DFT results

Compound; Case; Functional; Remark; XPS chemical shift of Al 2p3/2 from the substrate component [eV]
bare a-Al₂O₃ surface; "surface Al atom (bonded to 4 O; 2.4 Å below the adsorbate-free surface's top heavy atom) beside intact adsorbed ZnEt2, adsorbed at a surface density of 0.90 × 10¹⁴ per cm²"; HSE06 ΔSCF on r2SCAN+rVV10 geometries; "its lab check passed, but had no case like this; one small patch, and a learned potential made the glass; at best metastable, as a reacted form is lower; a bond of the surface opens"; 0.17
AlN(101̄0) (clean surface); "surface Al atom (bonded to 3 N, and to As of the adsorbate; 0.1 Å below the adsorbate-free surface's top heavy atom) beside intact adsorbed AsH3, adsorbed at a surface density of 1.08 × 10¹⁴ per cm²"; PBEsol ΔSCF on r2SCAN+rVV10 geometries; "its lab check passed, but had no case like this; at best metastable, as a reacted form is lower"; 0.43